First-principles data

YSc3Te6 (P2_1/m) by r2SCAN+rVV10 → average QTAIM charge of Y 1.83 e, average QTAIM charge of Sc 1.69 e, average QTAIM charge of Te -1.15 e
Li3Au (Fm-3m) by r²SCAN → C_abs/V of a small sphere in water (400–700 nm) 39 μm²/μm³, C_abs/V of a small sphere in water (700–1350 nm) 1.8 μm²/μm³
CeGdSi2I2 (P3m1) by r2SCAN+rVV10 → magnetic moment per atom 0.0 μB per atom
Co3Sb(PO4)4 (Pm) by r2SCAN+U shifted to the HSE06 gap → long-wavelength refractive index 1.85, ion-clamped dielectric constant 3.43, index of refraction at 589 nm 1.82, static electronic birefringence 0.092, Δn(589 nm) 0.160, photon energy hν at the 1 per micron onset of direct absorption 1.94 eV